DFT results

Compound	Case	Functional	Remark	Hirshfeld charge of the S atom (in the top atomic layer, without that site's H) [e]
hydrogen-terminated 4H-SiC(000-1) surface	neutral S atom on C's site, 0.98 nm² surface cell	r2SCAN+rVV10	a state is metallic, and so sensitive to the k-mesh	-0.01